{"compound": "ordered In0.8Al0.2As (11-20) surface", "space_group": "R3m", "system": "4.3 Å thick film", "method": "DFT-PBE", "mean distance to the nearest neighbour [Å]": 2.566, "distance between the film's outermost nuclei [Å]": 2.811, "shortest distance between two atoms [Å]": 2.424}